Relaxed structures from a DFT study of Be on Ga's site next to Ca on Ga's site in Ga2O3 (C2/m); on the Ga site with 4 O at a mean 1.84 Å and the Ga site with 6 O at a mean 2.00 Å

They can include metastable forms, forms that only their symmetry keeps from distorting, and reference structures, such as a clean host or a free molecule. Many lattices were held, and may come from another functional. Learned potentials proposed many of the starting structures, and made any amorphous part.

A supercell with the defect (1 Be, 1 Ca, 66 Ga and 102 O atoms, charge -1, net moment 1 μB), relaxed in HSE06:
170
Lattice="-3.3507 -4.5598 -11.2842 -1.3888 -12.1593 5.641 -10.8679 6.0797 -5.6454" pbc="T T T"
Ga -13.536 -1.515 -15.269
Ga -13.527 1.508 -15.273
O -13.051 -4.57 -13.511
O -13.043 -1.536 -13.502
O -13.058 1.518 -13.498
Ga -10.172 -3.037 -12.974
Ga -10.175 -0.007 -12.957
O -9.193 -4.551 -12.662
O -9.178 -1.522 -12.687
Ga -13.396 -6.081 -12.336
Ga -13.377 -3.064 -12.333
Ga -13.38 -0.012 -12.342
O -11.512 -6.079 -11.669
O -11.49 -3.06 -11.665
O -11.516 -0.001 -11.664
O -5.396 -4.567 -11.615
O -13.567 -7.62 -10.942
O -7.52 -6.078 -10.9
O -13.544 -4.565 -10.942
O -7.432 -3.042 -10.946
O -13.558 -1.527 -10.935
Ga -11.644 -7.585 -10.26
Ga -11.678 -1.523 -10.26
Ga -11.667 -10.623 -10.248
Ga -5.628 -6.081 -10.212
Ga -11.597 -4.592 -10.231
Ga -5.56 -3.05 -10.216
Ga -11.684 1.519 -10.237
O -9.739 -7.459 -9.953
O -9.785 -1.536 -9.985
Be -8.826 -6.107 -9.874
O -3.667 -6.079 -9.901
O -9.683 -4.698 -9.866
O -9.776 1.498 -9.915
Ga -8.805 -3.085 -9.681
Ga -8.799 -9.001 -9.605
Ga -8.787 -0.036 -9.623
O -12.009 -12.147 -9.092
O -11.999 -9.104 -9.091
O -5.878 -7.609 -9.062
O -12.111 -6.105 -9.124
O -12.03 -3.04 -9.133
O -5.835 -1.509 -9.095
O -12.032 -0.001 -9.089
O -12.029 3.039 -9.077
O -5.913 -4.568 -9.025
O -8.378 -6.459 -8.239
O -8.212 -2.788 -8.002
O -8.323 -12.175 -7.852
O -8.345 0.055 -7.853
O -8.361 -9.179 -7.83
Ga -11.671 -6.105 -7.352
Ga -5.427 -10.649 -7.305
Ga -11.562 -9.125 -7.313
Ga -5.394 -7.622 -7.302
Ga -5.354 -4.56 -7.267
Ga -11.66 -3.011 -7.338
Ga -5.442 -1.517 -7.313
Ga -11.577 0.011 -7.311
Ga -11.594 3.051 -7.295
O -10.811 -4.563 -7.073
O -4.442 -12.166 -7.018
O -10.587 -10.649 -7.007
O -4.423 -9.142 -7.015
O -10.591 -7.584 -7.042
O -4.405 -6.106 -7.018
O -4.416 -3.015 -7.023
O -10.611 -1.52 -7.039
O -10.599 1.536 -7.015
O -10.591 4.562 -7.011
Ca -8.675 -4.592 -6.879
Ga -8.654 -13.7 -6.696
Ga -8.671 -10.687 -6.68
Ga -2.521 -3.036 -6.684
Ga -8.67 -1.493 -6.715
Ga -8.68 1.541 -6.685
Ga -8.687 -7.712 -6.633
O -6.765 -13.678 -6.012
O -6.762 -10.65 -6.004
O -12.9 -9.126 -6.01
O -6.763 -7.621 -6.045
O -12.941 -6.11 -5.984
O -6.753 -1.483 -6.008
O -6.772 1.542 -6.014
O -6.62 -4.591 -5.932
O -8.825 -12.177 -5.277
O -8.829 -9.175 -5.258
O -8.805 -6.261 -5.265
O -2.702 -4.558 -5.277
O -8.804 -2.904 -5.252
O -2.712 -1.526 -5.265
O -8.833 0.036 -5.292
O -8.837 3.058 -5.281
Ga -6.91 -12.165 -4.607
Ga -6.91 -9.139 -4.59
Ga -13.081 -7.597 -4.586
Ga -6.921 -6.084 -4.613
Ga -6.945 -3.041 -4.613
Ga -6.933 0.001 -4.61
Ga -6.933 3.05 -4.609
O -5.027 -15.205 -4.265
O -4.994 -12.158 -4.273
O -4.995 -9.133 -4.273
O -11.169 -7.619 -4.273
O -11.124 -4.566 -4.291
O -5.027 -3.032 -4.251
O -11.171 -1.512 -4.273
O -5.02 0.021 -4.272
O -11.164 1.521 -4.274
O -5.004 -6.096 -4.244
Ga -4.022 -13.688 -3.981
Ga -3.989 -10.648 -3.979
Ga -10.186 -9.141 -3.973
Ga -4.014 -7.609 -3.971
Ga -10.154 -6.107 -4.001
Ga -4.043 -4.555 -3.969
Ga -10.151 -3.023 -4.002
Ga -4.051 -1.509 -3.964
Ga -10.17 0 -3.996
O -7.275 1.531 -3.459
O -7.26 -10.65 -3.44
O -7.233 -7.622 -3.447
O -7.317 -4.573 -3.448
O -7.25 -1.505 -3.44
O -3.567 -13.676 -2.203
O -3.568 -10.637 -2.193
O -9.718 -9.104 -2.205
O -3.57 -7.602 -2.193
O -9.719 -6.082 -2.214
O -3.591 -4.546 -2.189
O -9.72 -3.04 -2.217
O -3.584 -1.516 -2.193
O -3.574 1.504 -2.203
Ga -6.823 -10.641 -1.664
Ga -6.818 -7.602 -1.669
Ga -6.835 -4.566 -1.685
Ga -6.816 -1.517 -1.669
O -5.833 -12.156 -1.377
O -5.835 -9.122 -1.371
O -5.84 -6.079 -1.378
O -11.971 -4.569 -1.373
O -5.85 -3.05 -1.393
Ga -10.057 -4.554 -1.059
Ga -3.941 -12.16 -1.032
Ga -3.939 -9.117 -1.028
Ga -10.063 -7.588 -1.048
Ga -3.933 -6.066 -1.039
Ga -3.955 -3.019 -1.007
Ga -3.945 -0.02 -1.011
O -8.158 -7.591 -0.373
O -2.046 -6.063 -0.361
O -8.161 -4.558 -0.374
O -2.074 -9.087 -0.34
O -2.055 -3.027 -0.347
O -4.092 -10.632 0.371
O -4.107 -7.574 0.37
O -10.218 -6.082 0.36
O -4.102 -4.541 0.381
Ga -2.183 -10.641 1.046
Ga -2.211 -4.558 1.047
Ga -2.211 -7.595 1.052
O -6.409 -9.091 1.369
O -6.411 -6.012 1.374
Ga -5.427 -10.617 1.671
Ga -5.446 -7.547 1.663
O -2.537 -12.152 2.217
O -2.534 -9.126 2.207
O -2.546 -6.078 2.211
Ga -2.105 -12.159 3.998
Ga -2.077 -9.125 3.978
